Q: What does r2SCAN+rVV10 give for C9H5BrO2 (space group P21, no. 4)?
A: The electron occupation of the 4p subshell per bromine atom is 5.0 and the Br 4p-band center vs. VBM (occupied states) is -2.42 eV.

Q: What does r2SCAN give for Ti4WGa3 (space group I4/mmm, no. 139)?
A: The electron occupation of the 4p subshell per gallium atom is 2.5 and the centroid of the occupied Ga 4p PDOS (E_F = 0) is -3.31 eV.

Task: estimate the r2SCAN+rVV10 result for CH6CaCl3N3 (space group Pnma).
Answer: electron occupation of the 3p subshell per chlorine atom 5.7 and Cl 3p-band center vs. VBM (occupied states) -1.10 eV

Q: What does r2SCAN+U give for La7Mo7O30 (space group R-3, no. 148)?
A: The electron occupation of the 5d subshell per lanthanum atom is 1.0, the La 5d-band center vs. VBM (occupied states) is -4.71 eV, the electron occupation of the 4f subshell per lanthanum atom is 0.2, the La 4f-band center vs. VBM (occupied states) is -3.60 eV, the electron occupation of the 4d subshell per molybdenum atom is 3.4 and the Mo 4d-band center vs. VBM (occupied states) is -5.73 eV.

Task: estimate the r2SCAN result for LiC4PN4F2 (space group Pbcm, no. 57).
Answer: electron occupation of the 2p subshell per fluorine atom 5.5 and F 2p-band center vs. VBM (occupied states) -2.85 eV

Q: What does r2SCAN give for Sc3Mn3Al7Si5 (space group P63/mmc)?
A: The electron occupation of the 3d subshell per scandium atom is 2.0, the centroid of the occupied Sc 3d PDOS (E_F = 0) is -2.50 eV, the electron occupation of the 3d subshell per manganese atom is 6.2, the centroid of the occupied Mn 3d PDOS (E_F = 0) is -1.71 eV, the electron occupation of the 3p subshell per aluminum atom is 2.2 and the centroid of the occupied Al 3p PDOS (E_F = 0) is -4.26 eV.

Q: What does r2SCAN+rVV10 give for Rb3BiNp2Te6 (space group C2/m, no. 12)?
A: The electron occupation of the 5f subshell per neptunium atom is 4.2, the Np 5f-band center vs. VBM (occupied states) is -0.49 eV, the electron occupation of the 5s subshell per tellurium atom is 1.7, the Te 5s-band center vs. VBM (occupied states) is -10.43 eV, the electron occupation of the 5p subshell per tellurium atom is 4.7 and the Te 5p-band center vs. VBM (occupied states) is -2.00 eV.

Task: estimate the r2SCAN+rVV10 result for Na3Tl3GeI8 (space group R-3m, no. 166).
Answer: electron occupation of the 5p subshell per iodine atom 5.4 and I 5p-band center vs. VBM (occupied states) -1.69 eV

Task: estimate the r2SCAN result for olivine NaYbGeO4.
Answer: electron occupation of the 4p subshell per germanium atom 1.0, Ge 4p-band center vs. VBM (occupied states) -3.98 eV, electron occupation of the 2p subshell per oxygen atom 5.0 and O 2p-band center vs. VBM (occupied states) -2.30 eV

Q: What does r2SCAN+rVV10 give for Mn2IrS6 (space group P-1, no. 2)?
A: The electron occupation of the 3d subshell per manganese atom is 5.3, the Mn 3d-band center vs. VBM (occupied states) is -3.61 eV, the electron occupation of the 5d subshell per iridium atom is 7.3, the Ir 5d-band center vs. VBM (occupied states) is -3.76 eV, the electron occupation of the 3p subshell per sulfur atom is 4.5 and the S 3p-band center vs. VBM (occupied states) is -3.53 eV.

Q: What does r2SCAN give for Sc6SbP3S2 (space group C2/m, no. 12)?
A: The electron occupation of the 3p subshell per phosphorus atom is 4.1, the centroid of the occupied P 3p PDOS (E_F = 0) is -3.44 eV, the electron occupation of the 3p subshell per sulfur atom is 4.8 and the centroid of the occupied S 3p PDOS (E_F = 0) is -4.93 eV.

Task: estimate the r2SCAN+U result for FeTc2F8 (space group P-1, no. 2).
Answer: electron occupation of the 3d subshell per iron atom 6.1, Fe 3d-band center vs. VBM (occupied states) -3.26 eV, electron occupation of the 4d subshell per technetium atom 4.9, Tc 4d-band center vs. VBM (occupied states) -4.07 eV, electron occupation of the 2p subshell per fluorine atom 5.6 and F 2p-band center vs. VBM (occupied states) -5.29 eV

Q: What does r2SCAN+rVV10 give for C12H20F2GeN2O2 (space group C2/c, no. 15)?
A: The electron occupation of the 2p subshell per nitrogen atom is 3.2, the N 2p-band center vs. VBM (occupied states) is -4.45 eV, the electron occupation of the 1s subshell per hydrogen atom is 0.7, the H 1s-band center vs. VBM (occupied states) is -4.53 eV, the electron occupation of the 4s subshell per germanium atom is 0.9 and the Ge 4s-band center vs. VBM (occupied states) is -7.31 eV.

Task: estimate the r2SCAN result for ZrGa3 (space group I4/mmm, no. 139).
Answer: electron occupation of the 4d subshell per zirconium atom 3.3, centroid of the occupied Zr 4d PDOS (E_F = 0) -2.08 eV, electron occupation of the 4s subshell per gallium atom 1.1, centroid of the occupied Ga 4s PDOS (E_F = 0) -6.14 eV, electron occupation of the 4p subshell per gallium atom 2.0 and centroid of the occupied Ga 4p PDOS (E_F = 0) -3.41 eV

Task: estimate the r2SCAN+U result for BiFeO4 (space group I41/a, no. 88).
Answer: electron occupation of the 2p subshell per oxygen atom 5.0 and O 2p-band center vs. VBM (occupied states) -2.33 eV

Q: What does r2SCAN give for tantalum monoxide (space group Pm-3m, no. 221)?
A: The electron occupation of the 5d subshell per tantalum atom is 3.4, the centroid of the occupied Ta 5d PDOS (E_F = 0) is -3.92 eV, the electron occupation of the 2p subshell per oxygen atom is 4.9 and the centroid of the occupied O 2p PDOS (E_F = 0) is -7.69 eV.

Q: What does r2SCAN+rVV10 give for C12H36AlCl3O6S6 (space group R-3, no. 148)?
A: The electron occupation of the 2p subshell per oxygen atom is 4.9, the O 2p-band center vs. VBM (occupied states) is -3.82 eV, the electron occupation of the 3p subshell per sulfur atom is 2.7, the S 3p-band center vs. VBM (occupied states) is -4.66 eV, the electron occupation of the 3p subshell per chlorine atom is 5.8 and the Cl 3p-band center vs. VBM (occupied states) is -0.27 eV.

Task: estimate the r2SCAN result for Li12UN6 (space group R-3, no. 148).
Answer: electron occupation of the 6d subshell per uranium atom 2.2, U 6d-band center vs. VBM (occupied states) -2.58 eV, electron occupation of the 5f subshell per uranium atom 2.7, U 5f-band center vs. VBM (occupied states) -1.06 eV, electron occupation of the 2p subshell per nitrogen atom 4.5 and N 2p-band center vs. VBM (occupied states) -1.42 eV

Q: What does r2SCAN give for Ti7NiC5 (space group Cmcm, no. 63)?
A: The electron occupation of the 3d subshell per titanium atom is 2.8, the centroid of the occupied Ti 3d PDOS (E_F = 0) is -2.59 eV, the electron occupation of the 3d subshell per nickel atom is 8.8, the centroid of the occupied Ni 3d PDOS (E_F = 0) is -2.46 eV, the electron occupation of the 2p subshell per carbon atom is 3.4 and the centroid of the occupied C 2p PDOS (E_F = 0) is -3.14 eV.

Q: What does r2SCAN give for Sc2Rh2GaAl3 (space group Cm, no. 8)?
A: The electron occupation of the 3d subshell per scandium atom is 1.7, the centroid of the occupied Sc 3d PDOS (E_F = 0) is -2.08 eV, the electron occupation of the 4d subshell per rhodium atom is 8.5, the centroid of the occupied Rh 4d PDOS (E_F = 0) is -2.89 eV, the electron occupation of the 4s subshell per gallium atom is 1.1 and the centroid of the occupied Ga 4s PDOS (E_F = 0) is -6.91 eV.

Q: What does r2SCAN+U give for CsCuAlF6 (space group Pnma, no. 62)?
A: The electron occupation of the 2p subshell per fluorine atom is 5.7 and the F 2p-band center vs. VBM (occupied states) is -3.03 eV.

Task: estimate the r2SCAN+rVV10 result for C14H12N4O3S (space group P21).
Answer: electron occupation of the 2p subshell per nitrogen atom 3.2, N 2p-band center vs. VBM (occupied states) -5.07 eV, electron occupation of the 3p subshell per sulfur atom 2.7 and S 3p-band center vs. VBM (occupied states) -5.12 eV

Q: What does r2SCAN give for TiNbAu4 (space group P4/mmm)?
A: The electron occupation of the 3d subshell per titanium atom is 2.9, the centroid of the occupied Ti 3d PDOS (E_F = 0) is -1.98 eV, the electron occupation of the 4d subshell per niobium atom is 4.3, the centroid of the occupied Nb 4d PDOS (E_F = 0) is -2.35 eV, the electron occupation of the 5d subshell per gold atom is 9.6 and the centroid of the occupied Au 5d PDOS (E_F = 0) is -4.90 eV.

Q: What does r2SCAN+U give for Cs2KMoF6 (space group Fm-3m, no. 225)?
A: The electron occupation of the 5p subshell per cesium atom is 6.0, the Cs 5p-band center vs. VBM (occupied states) is -7.56 eV, the electron occupation of the 3p subshell per potassium atom is 6.0, the K 3p-band center vs. VBM (occupied states) is -12.15 eV, the electron occupation of the 4d subshell per molybdenum atom is 3.9 and the Mo 4d-band center vs. VBM (occupied states) is -2.38 eV.